cubic CoPt (Pm-3m) by r2SCAN+rVV10 => net magnetization 1.21 Bohr magnetons per atom [experiment: CoPt (CuAu type, P4/mmm): saturation moment per atom 1 μB (0 K, ordered state)]